Calculated properties

Compound; Symmetry; System; Functional; Result
barium copper fluoride (Ba₂CuF₆); #64; -; HSE06, on the structure from r²SCAN+U+rVV10, of the electrons alone, at long wavelengths; "birefringence 0.014; refractive index 1.580"
ScAsTe₃; #62; -; HSE; theoretical least direct gap 0.81 eV
RhSr₃H₄O; #123; -; r²SCAN+rVV10; "density 4.93 g/cm³; cohesive energy 3.69 eV/atom; states at Fermi level 0.055 per eV per atom"
Zn(C2H3O2)2·2H2O; C2/c; (100) surface; r²SCAN+rVV10; ionization energy 6.62 eV
Pb4Bi3Fe2Cr3O16; P3m1; -; r²SCAN+U; energy of formation -1.56 eV/atom
Cu₂RbSbSe₄; #152; -; r²SCAN; "shear modulus 20 GPa; Young's modulus 51 GPa"
ordered AgInTe₁.₅S₀.₅; #5; -; r²SCAN+rVV10; "density 5.79 g/cm³; energy above competing phases 22 meV/atom; cohesive energy 3.15 eV/atom"
barium tantalum oxide (Ba₂TaO₄); #123; -; r²SCAN; "least plasma energy over polarisations 0.78 eV; ratio of the second-greatest to the greatest of the three principal plasma energies 1; share of sunlight that a flat surface absorbs 54 %; transmittance of daylight through a film 10 nm thick 96 %; plasmonic quality −ε1/ε2 at 633 nm 0.06; reflectance at 633 nm 22 %"
calcium lead selenide (CaPbSe₂); #166; -; r²SCAN; change of the gap with temperature near 300 K at a fixed lattice, with r2SCAN's phonons -0.325 meV/K
Ga4Si3P4N12; P-43n; -; first-order quasi-harmonic phonons in HSE06 (with r²SCAN's k-mesh correction); "highest thermal expansion in any direction at 300 K by HSE06 2.1 10⁻⁶/K; size of the thermal expansion along the axis that changes most at 300 K by HSE06 2.1 10⁻⁶/K"
lithium gold telluride (Li₄Au₂Te₃); #164; -; r²SCAN+D4 with the gap of HSE06, with independent particles; "film's extinction coefficient k at 248 nm 1.42; film's refractive index n at 248 nm 2.91"
CaB₂C₁₄(010) surface; #44; -; r²SCAN; surface energy 0.45 J/m2
AlZr₃Hf₂Si₂N; #15; -; r²SCAN; "shear modulus 99 GPa; Young's modulus 243 GPa"
Mg4Sn3GeN8; Pm; -; r²SCAN+rVV10; volume 13.2 Å³/atom
Zn(OH)2·H2O; P31c; -; r²SCAN; volume 11.0 Å³/atom
lithium thallium gallium fluoride (LiTl₂GaF₆); #225; (110) slab; r²SCAN; surface energy 0.29 J/m2
KPdTe; Pnma; -; GGA-PBEsol; energy of formation -0.64 eV/atom
Ra2Pb; Pnma; (100) surface; r²SCAN; surface energy 0.42 J/m2
zirconium osmium telluride (ZrOsTe); #216; -; r²SCAN; volume 21.1 Å³/atom
LuTe; P-6m2; -; r²SCAN+rVV10; bulk modulus 71 GPa
calcium bismuth oxide (CaBi₂O₄); #166; -; r²SCAN with the gap of HSE06, with independent particles; "film's extinction coefficient k at 193 nm 1.09; film's refractive index n at 193 nm 2.23"
sodium carbodiimide; #205; -; r²SCAN; volume 14.9 Å³/atom
scandium orthotantalate; #65; -; r²SCAN; "density 6.76 g/cm³; cohesive energy 7.32 eV/atom"
CrMg₃Li₆Si₂O₁₂; #1; -; r²SCAN+U; "shear modulus 47 GPa; Young's modulus 119 GPa"